Task: estimate the r2SCAN result for the (10-12) surface of HfZr3 in P63/mmc.
Answer: surface energy 1.9 J/m²